Calculated properties

When vacant O site near the junction of HfO2 with the (001) surface of Si (2.6 Å into amorphous HfO2 from interface 2, the lower (001) face of Si against HfO2, site bonded to 3 Hf) is calculated with HSE06 (remark: one site in one model; one charge is only metastable; the glass itself may hold the carrier; a lower structure may be missing; this method missed its lab check; includes rebonding), the vertical level above valence band of Si (charge +1 to +2) is -0.02 eV, the relaxation energy after the vertical transition (charge +1 to +2) is 1.33 eV and the mass-weighted displacement ΔQ between the charge states (+2/+1) is 7.1 amu^½ Å.